Computed values

Within DFT-PBE, monoclinic hafnium(IV) oxide is found to have an energy difference ΔE with respect to the fluorite structure of -82.21 meV atom⁻¹.